gas-phase reaction e + TaF3 → TaF2 + F⁺ + 2e by B2GP-PLYP-D3(BJ)//ωB97X-D3(BJ) (remark: not checked against measurements; a ground state's spin is unsure) -> thermodynamic threshold (T = 0 K) 23.97 eV
low-density non-crystalline InGaZnO4 (mass density 4.75 g/cm³), Ga atom (with a share of the trapped electrons; neighbours O at 1.85, 1.87 and 1.92 Å; nearest metal In at 2.78 Å; 1.47 Å from the defect) at an O vacancy (charge 0; the missing O was bonded to 1 In, 1 Ga and 1 Zn; nearest metals Ga at 1.5 Å, In at 1.9 Å, Zn at 2.2 Å, Ga at 3.3 Å and Ga at 3.4 Å) by r2SCAN (remark: not checked against measurements; a learned potential made the glass; with the core hole its sign may differ) -> initial-state ΔBE(Ga 1s) vs. the Ga mean in the defect-free film -0.14 eV, initial-state chemical shift of the Ga 1s XPS binding energy from the same atom's defect-free value 0.43 eV
ferroelectric orthorhombic hafnium oxide, defect pair of F at the O position and N at the O position, in its lowest form at each charge by DD-r²SCAN (remark: the supercell may bias an open shell's anisotropy; not checked against measurements) -> change in formation energy per unit tensile biaxial strain in the (001) plane for charge state +1 with the Fermi level at the valence band maximum -35 meV/%, slope of defect formation energy vs. tensile strain, uniaxial stress along [100], charge +1, Fermi level at the valence band edge -27 meV/%
the gas-phase ligand exchange SnCl2 + Zn(C2H5)2 → Sn(C2H5)Cl + Zn(C2H5)Cl by collision-limit rate theory on PW6B95-D3(BJ)//ωB97X-D3(BJ) (remark: not checked against measurements; no saddle was found, and the real rate may be far lower) -> base-10 logarithm of an upper limit to the limiting high-pressure rate constant k∞ in cm³ molecule⁻¹ s⁻¹ at 100 °C -9.6, base-10 logarithm of an upper limit to the limiting high-pressure rate constant k∞ in cm³ molecule⁻¹ s⁻¹ at 200 °C -9.6, base-10 logarithm of an upper limit to the limiting high-pressure rate constant k∞ in cm³ molecule⁻¹ s⁻¹ at 300 °C -9.6, base-10 logarithm of an upper limit to the limiting high-pressure rate constant k∞ in cm³ molecule⁻¹ s⁻¹ at 400 °C -9.5
α-quartz SiO2 [P3221], C on Si's site next to N on O's site, charge -1, C1 symmetry, local vibrational mode: the 2nd highest of 4, in a phonon gap by r2SCAN (remark: its lab check passed, but had no case like this; the structure may be metastable in r2SCAN) -> harmonic ¹⁴N → ¹⁵N isotope shift for the defect N atom -5.4 cm⁻¹, ¹²C→¹³C isotope shift of the harmonic frequency for the defect's C atom -13.8 cm⁻¹, Δω_harm (²⁸Si→³⁰Si, one Si at 1.63 Å from defect N) -5.9 cm⁻¹
Si(100)-(2×1), with one H on each dimer atom, band of the symmetric C-H stretch of CH2 bonded to C and Si (mixed with the symmetric C-H stretch of CH2 bonded to two C; one mode per cell) at the reacting site after the step Si-H* + Si(nPr)Cl3 → Si-Si(nPr)Cl2* + HCl, 1.2 nm² cell by r²SCAN+rVV10 (remark: the product may have lower forms) -> average bond length for the stretching mode 1.099 Å, longitudinal Cartesian force constant between the bonded atoms 28.9 eV/Å², fraction of the band's vibrational character from the assigned motion 57 %
clean MgO(100) with adsorbed Si2Cl6, coverage 0.71 per nm², intact by r²SCAN+rVV10 (remark: not checked against measurements; a bond of the surface opens) -> E_ads (negative for stable adsorption) -1.79 eV
4H-SiC(0001), with one H on each top Si atom, after adsorbing 1.0 O per nm², removal of one surface atom as SiO(g), 0.98 nm² cell by rev-vdW-DF2//r²SCAN+rVV10 (remark: not checked against measurements; an upper bound; on the hexagonally stacked one of this polytype's two terraces) -> E_removal (easiest site found, any ligands from the surface) 6.46 eV
the reaction Ru(Cp)* → Ru(cyclo[CCHCHCHCH])* + H* on Ru(0001) precovered with 3.9 N per nm², 1.02 nm² cell by optB88-vdW//rev-vdW-DF2 (remark: this method puts whole depositions too far uphill; the layer rearranges into a higher form than its reference, and a lower one may exist; the search may have missed a lower arrangement of the layer) -> ΔE of reaction with adsorbates at infinite separation 0.82 eV
aqueous conversion of [Ca(H2PO4)(H2O)7]⁺ (dodecahedral, singlet, ligand bound by 1 phosphoryl O, protonated at phosphoryl O ×2) to [Ca(H2PO4)(H2O)5]⁺ (octahedral, singlet, ligand bound by 1 phosphoryl O, protonated at phosphoryl O ×2), balanced by liquid water; ligand, in any protonation state: phosphate by ωB97M-V/SMD//B3LYP-D4 with no outer waters (remark: not checked against measurements) -> standard Gibbs free energy change at 25 °C 1.3 kJ mol⁻¹
β-silicon nitride [P63/m], defect pair of P at the Si position and a vacant Si site, charge -3, Cs symmetry, local vibrational mode: the 2nd highest of 3 found about its light atoms, mostly of atoms other than the defect's P, in a phonon gap by RPBE at r²SCAN's lattice (remark: its lab check passed, but had no case like this; further local modes may be missing) -> ω_harm 787 cm⁻¹
CH3 adsorbed on Si-terminated hexagonal MoSi2(10-11) by r²SCAN+rVV10//rev-vdW-DF2 (remark: the same calculation in rev-vdW-DF2 missed its lab check on binding energies) -> harmonic Gibbs free energy of adsorption at 10 Pa and 200 °C -1.21 eV, harmonic Gibbs free energy of adsorption at 10 Pa and 300 °C -0.98 eV, harmonic Gibbs free energy of adsorption at 10 Pa and 400 °C -0.74 eV
amorphous Si2N2O surface model with NH2, OH and NH groups at respective areal densities of 1.7, 3.4 and 3.4 nm⁻², Si3H8 adsorbed, 1.18 nm² cell, gas at 10 Pa by transition-state theory on optB88-vdW//r²SCAN+rVV10 (remark: not checked against measurements; one patch of a glass that a learned potential made; the slab has a lower form) -> lg θeq for molecular adsorption at 250 °C, with no reactions considered -7.0
bare Mo(110) slab, reaction AlEt3 → C6H14Al* + H* (by C-H scission; AlEt3 = triethylaluminium) at a full inhibitor layer of aniline (bound by aniline → C6H6N* + ½ H2; 2.6 per nm²), 1.54 nm² cell, gas at 10 Pa by transition-state theory on rev-vdW-DF2//r²SCAN+rVV10 (remark: not checked against measurements; with estimated vibrations) -> log10 of the surface reaction rate constant relative to the adsorbed state, k in s⁻¹, T = 250 °C -6.5
a-InGaZnO (In:Ga:Zn = 3:1:2), O atom (bonded to 2 In and 1 Ga; 3.02 Å from the defect) at an O vacancy holding one H (charge +1; as H on metal; the missing O was bonded to 4 In; nearest metals In at 2.0 Å, In at 2.3 Å, In at 2.4 Å, In at 2.4 Å and In at 3.4 Å) by HSE06 on r²SCAN geometries (remark: such values missed their lab check; a learned potential made the glass; the structure isn't a minimum in HSE06; includes a lasting rearrangement of the glass) -> ¹⁷O quadrupolar coupling constant C_Q 4.70 MHz
Ca-alloyed BaTiO3 perovskite with 3 Ca on the Ba sublattice per 8 formula units, one quasi-random cell, stress-free, space group Pmm2 by r²SCAN+rVV10 (remark: not checked against measurements) -> effective coordination number of Ba 11.8, greatest distance of any Ba atom from its ideal site 0.15 Å, average distance from Ti to its bonded neighbors 1.937 Å, minimum bond length around Ti 1.813 Å, effective coordination number of Ti 5.3, greatest distance of any Ti atom from its ideal site 0.23 Å
ordered In0.125Al0.875N [Cm], Cl at the N position, an ordered alloy, on the 2a site with 4 Al neighbours at a mean 1.94 Å, with the pure elements as reservoirs by rev-vdW-DF2 with HSE06 band edges (remark: a lower state may be missing; not converged with the cell's size; not checked against measurements) -> ΔHf (EF = E_VBM + Eg/2) 1.84 eV, ground-state defect charge for EF − EV = Eg/2 2 e